{"formula": "ZrS", "sg": "P4/nmm", "case": "Ag substituting for Zr, 1 in 16", "xc": "DFT (PBEsol)", "substitution energy E_sub [eV]": 2.4}